1. tetragonal BaO<sub>2</sub>, under biaxial strain of +1.6% in the (100) plane: PBE+D3(BJ) min. optical phonon freq. at Γ (imag. as negative) 139.1 cm^-1, ε<sub>∞</sub> (isotropic average) 3.520, orientationally averaged refractive index in the long-wavelength limit 1.876; vs measured: unstrained BaO2 (I4/mmm): refractive index = 1.775 (at 589 nm, middle principal value)
2. NbC in P6<sub>3</sub>/mmc, hexagonal, lattice parameters set to NbN values: GGA-PBEsol min. optical phonon freq. at Γ (imag. as negative) -104.4 cm^-1
3. CaCl<sub>2</sub> in Fm-3m, cubic: GGA-PBE min. optical phonon freq. at Γ (imag. as negative) 142.9 cm^-1, ε<sub>∞</sub> (isotropic average) 3.095, orientationally averaged refractive index in the long-wavelength limit 1.759, birefringence (n<sub>e</sub> − n<sub>o</sub>) 0.000; vs measured: CaCl2 (hydrophilite, Pnnm): refractive index = 1.605 (at 589 nm)
4. HfN in P6<sub>3</sub>/mmc, hexagonal: GGA-PBE min. optical phonon freq. at Γ (imag. as negative) 123.9 cm^-1